DFT results

Mn2MoNPt (#123); r²SCAN; ρ × λ (worst axis) 8.98 ×10⁻¹⁶ Ω m²
AgAlBr2Cl2 (#1); HSE; theoretical band-gap energy 4.71 eV
CMn12N3Zn4 (#123); r²SCAN; n(N 2p) per atom summed over filled states 4.4; barycentre of the filled part of the N 2p band referenced to the Fermi energy -6.44 eV
CH3OSCl (P21/c); r2SCAN+rVV10 shifted to the HSE06 gap; n(0) 1.79; electronic contribution to the dielectric constant 3.21; optical constant n at 589 nm 1.85; long-wavelength birefringence 0.273; optical anisotropy Δn (589 nm) 0.351; Abbe number V_d 18
NTa3Zn2 (#213); r²SCAN; volume-specific absorption cross-section σ_abs/V of a small sphere in H₂O (400–700 nm) 13 μm²/μm³; volume-specific absorption cross-section σ_abs/V of a small sphere in H₂O (700–1350 nm) 3.9 μm²/μm³
In2O6Zn3 (#1); r²SCAN; atomic volume 12.6 Å³ per atom
MgFeP (Pnma); r²SCAN; bulk modulus B 92 GPa
Y2MgIn (Fm-3m); r²SCAN; lightness in the CIE L*a*b* color space 79; CIELAB a* 2; b* 0.00; chroma C* 2